Simulation summary

ordered Sc0.6In0.4N in C2/m, monoclinic; PBEsol; computed band gap 1.35 eV